Compound	System	Functional	Remark	Result
Mo(C6H6)2 adsorbate on tetragonal MoSi2(112) (Si termination) precovered with CH3 at 4.8 nm⁻²	A = 1.65 nm²	optB88-vdW//rev-vdW-DF2	the same calculation in rev-vdW-DF2 missed its lab check on clean surfaces	adsorption energy (negative if bound) -0.75 eV; change in adsorption energy from the clean surface (positive if weaker) 0.40 eV
SiCl4 adsorbed on the Cp-precovered, Ni/Si-terminated NiSi(111) surface (1.9 Cp/nm²)	A = 1.54 nm²	optB88-vdW//rev-vdW-DF2	the same calculation in rev-vdW-DF2 missed its lab check on clean surfaces	adsorption energy (negative if bound) -0.71 eV
HCl adsorbed on Si-terminated IrSi(011) (axes b < a < c) precovered with 10.2 P per nm²	A = 1.57 nm²	r2SCAN+rVV10//rev-vdW-DF2	the same calculation in rev-vdW-DF2 missed its lab check on clean surfaces	adsorption energy (negative if bound) -0.28 eV; change in adsorption energy from the clean surface (positive if weaker) 0.11 eV
BH3 adsorbed on Mo(321) with a precoverage of 3.6 N(CH3)2 nm⁻²	A = 1.11 nm²	RPBE//rev-vdW-DF2	the same calculation in rev-vdW-DF2 missed its lab check on clean surfaces	adsorption energy (negative if bound) -1.88 eV; change in adsorption energy from the clean surface (positive if weaker) 0.41 eV
OH adsorbate on a clean NiO(100) substrate	coverage 0.73 × 10¹⁴ cm⁻², molecular state	HSE06-D3//r2SCAN+rVV10	not checked against measurements; the gap nearly closes, so it's sensitive to the cell and method; no Hubbard U	adsorption energy (negative if bound) -1.12 eV
HCOOH on F-terminated monoclinic ZrO2(-111), 18.0 F per nm²	coverage 0.75 × 10¹⁴ cm⁻², molecular state	RPBE-D3//r2SCAN+rVV10	not checked against measurements; the surface is metastable, as it has a lower form; a bond of the surface opens	adsorption energy (negative if bound) -0.72 eV
RuCp2 adsorbed on bare tetragonal SrTiO3(001), TiO2-ended	coverage 0.83 × 10¹⁴ cm⁻², molecular state	rev-vdW-DF2//r2SCAN+rVV10	not checked against measurements; the real surface's reconstruction is left out	adsorption energy (negative if bound) -0.72 eV
Al(C2H5)3* on Al-terminated Al3Ta(110) precovered by N(CH3)2* at 2.9 nm⁻²	A = 1.4 nm²	RPBE//rev-vdW-DF2	the same calculation in rev-vdW-DF2 missed its lab check on clean surfaces; it may split as it lands	adsorption energy (negative if bound) 0.29 eV
Al(dmap)Cl2 adsorbed on Al/Cu-terminated η2-CuAl(001) (axes b < c < a)	dmap: 1-dimethylamino-2-propoxide	RPBE//rev-vdW-DF2	the same calculation in rev-vdW-DF2 missed its lab check	adsorption energy (negative if bound) -0.41 eV; formation energy (against Al(s), CH4(g), H2O(g), NH3(g), HCl(g) and H2(g)) 1.69 eV
CO on alpha-cristobalite SiO2(101) bearing 4.9 surface Cl per nm²	coverage 0.61 × 10¹⁴ cm⁻², molecular state	r2SCAN+rVV10	not checked against measurements	adsorption energy (negative if bound) -0.16 eV
atomic I adsorbed on Co/Si-terminated CoSi(100) precovered with 2.6 acac per nm²	1.56 nm² cell, acac: acetylacetonate	r2SCAN+rVV10//rev-vdW-DF2	the same calculation in rev-vdW-DF2 missed its lab check on clean surfaces; the layer rearranges into a higher form than its reference, and a lower one may exist; the slab's lower magnetic state isn't used	adsorption energy (negative if bound) -2.27 eV
CH3/Al-terminated Al3Ti(110) with an Ti precoverage of 17.9 nm⁻²	A = 1.4 nm²	optB88-vdW//rev-vdW-DF2	the same calculation in rev-vdW-DF2 missed its lab check on clean surfaces; the program warned about an electronic state	adsorption energy (negative if bound) -3.02 eV; change in adsorption energy from the clean surface (positive if weaker) -1.07 eV
CH3 adsorbed on Rh(100)	-	optB88-vdW//rev-vdW-DF2	the same calculation in rev-vdW-DF2 missed its lab check	adsorption energy (negative if bound) -2.13 eV; formation energy (against CH4(g) and H2(g)) 0.28 eV
WCl6* on Si-terminated tetragonal WSi2(112) with H* preadsorbed at 7.2 nm⁻²	A = 1.24 nm²	r2SCAN+rVV10//rev-vdW-DF2	the same calculation in rev-vdW-DF2 missed its lab check on clean surfaces; the layer rearranges into a higher form than its reference, and a lower one may exist; a ligand has nearly left the adsorbed molecule	adsorption energy (negative if bound) -2.47 eV
N2 on bare tetragonal rutile SnO2(110)	coverage 0.78 × 10¹⁴ cm⁻², molecular state	HSE06-D3//r2SCAN+rVV10	depends on the slab's thickness	adsorption energy (negative if bound) -0.41 eV
SiH2Cl2* on Si-terminated CoSi2(111) precovered by PF3* at 1.8 nm⁻²	A = 1.12 nm²	r2SCAN+rVV10//rev-vdW-DF2	the same calculation in rev-vdW-DF2 missed its lab check on clean surfaces	adsorption energy (negative if bound) -0.43 eV; change in adsorption energy from the clean surface (positive if weaker) -0.07 eV